DFT results

r2SCAN + transition-state theory with a kT/h prefactor run on defect-free O site near the all-amorphous interface of Al2O3 on InGaZnO4, 0.4 Å into the amorphous Al2O3 from interface 2, total charge +1, reaction: O-H → H on another O, sought towards the channel's middle (remark: one path at one site in one model; not checked against measurements) finished: log10(k_rev/s⁻¹) with zero-point energy correction at 125 °C = 3.1, log10(k_rev/s⁻¹) with zero-point energy correction at 400 °C = 7.3
r2SCAN run on O impurity at the Σ9 (221)[1-10] symmetric tilt grain boundary in body-centered cubic Mo, one solute per 0.89 nm² of boundary area (remark: not checked against measurements) finished: free-surface segregation energy from an interstitial site in bulk Mo (negative if bound), solute left where the cleavage finds it = -3.80 eV